DFT results

DFT-r2SCAN gives a Ga vacancy near the interface of Al2O3 on GaN(0001) (6.1 Å into GaN from interface 1, Ga-polarity (0001) face of GaN touching Al₂O₃, 4 bonds to N) (remark: one site in one model; a metastable level in HSE06; a broken-symmetry spin state; the same calculation in HSE06 missed its lab check) a thermodynamic charge-state transition energy (+1/0) from the valence band top of GaN of 0.06 eV.